Simulation summary

Q: What does r2SCAN meta-GGA give for tetragonal TaPd2Cu [I4/mmm]?
A: The computed band-gap energy (incl. SOC) is 0.00 eV.

Task: estimate the r2SCAN meta-GGA result for monoclinic AuZn5Ga2 [Cm].
Answer: computed band-gap energy (incl. SOC) 0.00 eV

Q: What does HSE06 hybrid DFT give for triclinic TaNbTe4 [P1]?
A: The computed band-gap energy (incl. SOC) is 0.00 eV.

Task: estimate the HSE06 hybrid DFT result for monoclinic ScGeTe3 [P2_1/m].
Answer: computed band-gap energy (incl. SOC) 0.00 eV

Q: What does r2SCAN meta-GGA give for tetragonal RhIr4Al5 [P4/mmm]?
A: The computed band-gap energy (incl. SOC) is 0.00 eV.

Task: estimate the r2SCAN meta-GGA result for tetragonal NdAu2Ge2 [I4/mmm] (remark: 4f levels left out).
Answer: computed band-gap energy (incl. SOC) 0.00 eV

Task: estimate the r2SCAN meta-GGA result for rhombohedral Mn4PaSnS8 [R3m].
Answer: computed band-gap energy (incl. SOC) 0.00 eV

Task: estimate the r2SCAN meta-GGA result for rhombohedral Ta2V3Fe [R-3m].
Answer: computed band-gap energy (incl. SOC) 0.00 eV

Q: What does r2SCAN meta-GGA give for tetragonal U2Ir2In [P4/mbm]?
A: The computed band-gap energy (incl. SOC) is 0.00 eV.

Task: estimate the HSE06 hybrid DFT result for monoclinic LaTaSe3 [C2/m].
Answer: computed band-gap energy (incl. SOC) 0.00 eV

Task: estimate the r2SCAN meta-GGA result for ErHg2 [P6/mmm] (remark: 4f levels left out).
Answer: computed band-gap energy (incl. SOC) 0.00 eV

Task: estimate the r2SCAN meta-GGA result for HfCoIrIn [F-43m].
Answer: computed band-gap energy (incl. SOC) 0.00 eV

Task: estimate the HSE06 hybrid DFT result for trigonal Pb2Bi2Te5 [P-3m1].
Answer: computed band-gap energy (incl. SOC) 0.00 eV

Q: What does r2SCAN meta-GGA give for hexagonal ZrMn6Ga2Sn4 [P6/mmm]?
A: The computed band-gap energy (incl. SOC) is 0.00 eV.

Q: What does r2SCAN meta-GGA give for orthorhombic HfCrCo [Amm2]?
A: The computed band-gap energy (incl. SOC) is 0.00 eV.

Q: What does r2SCAN meta-GGA give for monoclinic La2Pt6P [C2/m]?
A: The computed band-gap energy (incl. SOC) is 0.00 eV.